Computed values

Q: What does DFT-HSE06 give for AlBNAs in No. 25 (remark: without LO-TO splitting)?
A: The ω_max(Γ) is 878 1/cm.

Q: What does DFT-r2SCAN give for LaAgSeS in P3m1?
A: The V/N is 27.3 Å^3/atom.

Task: estimate the DFT-HSE06 result for SnAg5 in No. 155.
Answer: lowest zone-centre optic mode frequency (negative when imaginary) 64.98 1/cm

In experiments on SiP (Cmc21), the formation enthalpy is -15 kcal/mol, or -0.325 eV/atom.
Q: What does r2SCAN+rVV10 give for silicon monophosphide in No. 166?
A: The formation energy is -0.17 eV per atom.

Task: estimate the DFT-r2SCAN result for Al2Na2SSe3 in No. 5.
Answer: average distance from the Na site to its 4 nearest neighbors 2.871 Å

Task: estimate the DFT-HSE06 result for CoRuBaAs2 in No. 119.
Answer: lowest zone-centre optic mode frequency (negative when imaginary) 85.09 1/cm

Q: What does DFT-r2SCAN give for Ni3Sb in I4/mmm?
A: The lattice parameter a is 3.728 Å, the unit-cell parameter c is 7.230 Å, the mass density is 9.846 g/cm³, the average nearest-neighbor distance ⟨d_NN⟩ is 2.596 Å and the average distance d_avg from Sb to the 12 nearest atoms is 2.609 Å.

Q: What does DFT-r2SCAN give for Rb2SeBr4 in No. 139 (+2% biaxial strain in the (110) plane)?
A: The lattice parameter a is 7.710 Å, the unit-cell parameter c is 9.287 Å, the mass density is 3.428 g/cm³, the average nearest-neighbor distance ⟨d_NN⟩ is 2.885 Å, the shortest Se–neighbor distance in the first coordination shell is 2.620 Å and the d_max from Se to its first coordination shell is 2.622 Å.

Task: estimate the DFT-PBEsol result for zinc-blende gallium(III) antimonide (+2.4% biaxial strain in the (111) plane).
Answer: V/N 29.5 Å^3/atom

Task: estimate the PET-OMat-S (machine-learned potential) result for Ti2Pd2Ni2InAl in P-4m2.
Answer: lowest zone-centre optic mode frequency (negative when imaginary) 56.97 1/cm

Q: What does OFR2 give for Ca2AuSn in P4/mmm (remark: doubtful)?
A: The average band velocity magnitude at E_F is 7.104 10⁵ m/s.

Q: What does DFT-HSE06 give for AuZr3N in No. 221?
A: The formation energy is -1.05 eV per atom.